Computed values

crystal  symmetry  case  method  remark  result
SiCl2F2/δ-Ni2Si(100) (Ni-terminated, axes b < a < c)  -  -  rev-vdW-DF2  this method missed its lab check on binding energies  G_ads (harmonic), 10 Pa, 200 °C 0.52 eV; G_ads (harmonic), 10 Pa, 300 °C 0.76 eV; G_ads (harmonic), 10 Pa, 400 °C 1.01 eV
amorphous Ga-Zn oxide (Ga:Zn = 5:1)  -  O atom (bonded to 2 Ga and 1 Zn; 3.38 Å from the defect) at an O vacancy (charge 0; the missing O was bonded to 3 Ga; nearest metals Ga at 1.5 Å, Ga at 1.9 Å, Ga at 2.5 Å, Ga at 3.1 Å and Ga at 3.5 Å)  HSE06 on r2SCAN geometries  such values missed their lab check; a learned potential made the glass  electric quadrupole coupling constant C_Q of the O-17 nucleus 5.61 MHz
(Y, Ge)-codoped Pbcn HfO2 with 12.5% Y and 6.25% Ge on the cation sublattice and 3.12% compensating vacancies on the O sublattice  -  stress-free, one quasi-random Hf26Y4Ge2O62 cell  r2SCAN+rVV10  -  effective coordination number around Y 5.1; average length of bonds to Y 2.193 Å; effective coordination number around Hf 5.7; average length of bonds to Hf 2.078 Å; effective coordination number around Ge 4.9; average length of bonds to Ge 1.845 Å
the gas-phase reaction Si(OCH3)3(CH2CH2CH3) + Si(NH2)4 → Si(NH2)3(NHSi(OCH3)2(CH2CH2CH3)) + CH3OH  -  second reactant: a molecular model of an amino group; surface modeled: silicon nitride  ωB97M-V//ωB97X-D3(BJ)  not checked against measurements  298 K reaction enthalpy 30.1 kJ mol⁻¹; reaction Gibbs energy ΔrG at 100 °C and 1 bar 34.6 kJ mol⁻¹; reaction Gibbs energy ΔrG at 200 °C and 1 bar 36.0 kJ mol⁻¹; reaction Gibbs energy ΔrG at 300 °C and 1 bar 37.5 kJ mol⁻¹; reaction Gibbs energy ΔrG at 400 °C and 1 bar 39.1 kJ mol⁻¹
the reaction CNH2* → NH2* + C* on Ru(10-15)  -  -  rev-vdW-DF2  -  TS C···N distance (bond cleavage) 2.13 Å; magnitude of the imaginary frequency at the transition state in the rigid-slab approximation 351 1/cm; net atomic Bader charges summed over the adsorbate in the transition state -0.75 e; zero-point energy correction to the forward activation energy -0.09 eV
amorphous In2O3 (a-In2O3)  -  In atom (bonded to 6 O at 2.06 to 2.52 Å), defect-free, quenched sample 4  HSE06 on r2SCAN geometries  such values missed their lab check, which had only other elements; a learned potential made the glass  ¹¹⁵In quadrupolar coupling constant C_Q -205 MHz
gas-phase ligand exchange Ru(Me-amd)2(CO)2 + Si2H6 → RuH(Me-amd)(CO)2 + CH3NC(CH3)N(CH3)SiH2SiH3  -  Me-amd: N,N'-dimethylacetamidinate  PW6B95-D3(BJ)//ωB97X-D3(BJ) (ωB97X-V for some structures)  not checked against measurements  298 K reaction enthalpy 7.5 kJ mol⁻¹
AlEt3 adsorbed on Si(111), with one CH3 on each top Si atom  -  coverage 0.87 per nm², intact  r2SCAN+rVV10  -  closest-contact distance between adsorbate Al and surface C atoms not bonded to each other 3.12 Å
a-HfO2 (6.7 OH/nm²)  -  C atom (bonded to 3 H and N; one of 3 alike) of intact adsorbed NMe3, coverage 0.84 per nm²  r2SCAN ΔSCF on r2SCAN+rVV10 geometries  not checked against measurements; one small patch, and a learned potential made the glass  core-level C 1s binding-energy shift (relative to C bonded to 3 H and N in gaseous NMe3) -0.91 eV; initial-state part of the C 1s shift (relative to C bonded to 3 H and N in gaseous NMe3) 0.52 eV; final-state (screening) part of the C 1s shift (relative to C bonded to 3 H and N in gaseous NMe3) -1.43 eV
two-atom system of uncharged Na and Ru in free space  -  lowest electronic state found, spin-unrestricted  scalar-relativistic MP2  unlike r2SCAN's  net number of unpaired spins at a separation of 0.6 Å 3; net number of unpaired spins at a separation of 0.9 Å 3
α-cristobalite SiO2(101) with 4.9 single silanols per nm²  -  band of the bend of OH bonded to Si (mixed with the Si-O stretch of OH bonded to Si; the lower in wavenumber of 2 such; 4 modes per cell) at the reacting site before the step O-H* + SiMe3Cl → O-SiMe2Cl* + CH4, 1.6 nm² cell  r2SCAN+rVV10  such values missed their lab check in r2SCAN+rVV10  intensity-weighted average harmonic wavenumber 916 1/cm; harmonic wavenumber with deuterium substituted for hydrogen 787 1/cm
cubic InPt4La  No. 216  r2SCAN structure  r2SCAN + spin-orbit coupling  -  average Fermi velocity 4.22 ×10⁵ m/s
amorphous InGaZnO4 with 6.9 OH per nm²  -  reaction O-H* + Ru(EtCp)2 → O-Ru(EtCp)* + EtCpH (Ru(EtCp)2 = bis(ethylcyclopentadienyl)ruthenium) at a full inhibitor layer of (dimethylamino)trimethylsilane (bound by SiMe3(NMe2) + H* → SiC3H9* + C2H7N; 3.4 per nm²), 1.16 nm² cell  optB88-vdW//r2SCAN+rVV10  not checked against measurements; crowded by its periodic images; from a constrained structure, not a true saddle; one patch of a glass that a learned potential made; the slab has a lower form  activation energy Ea referenced to the adsorbed state 5.14 eV
the hcp Ru(0001) / Ir2Si-terminated MnP-type IrSi(101) junction  -  listed from the bottom up, matched at 12:3 surface cells, strained by up to 2.1%, close-packed rows parallel  PBEsol + spin-orbit coupling + Landauer transport  the same calculation in r2SCAN missed its lab check on sharp joins of pure metals; an idealized interface; may not be converged  specific resistance 5.19 fΩ m²; mean electron reflection probability for incidence from the lower Ru 92.1 %; mean interface reflection probability for electrons from the upper IrSi 40.9 %; Landauer conductance per unit area 0.1281 ×10¹⁵ S/m²
gaseous V(NH2)2⁻  -  quintet, anion of: diamidovanadium  r2SCAN-D4//ωB97X-D3(BJ)  the triplet is spin-contaminated, so the true gap may differ much; a ground state's spin is unsure; the ion may have a lower form  quintet-to-triplet electronic energy change 0.14 eV
O vacancy occupied by a single H atom in amorphous In-Ga-Zn-O (In:Ga:Zn = 2:1:3)  -  mean over sites  HSE06 (relaxed in HSE06)  a learned potential made the glass; not checked against measurements; in r2SCAN it would probably ionise first at some sites  easiest single-hop barrier for hydrogen migration among the metal cations, charge state +1 1.75 eV; smallest single-jump barrier for metal-bonded H to form a hydroxyl group, charge state +1 1.30 eV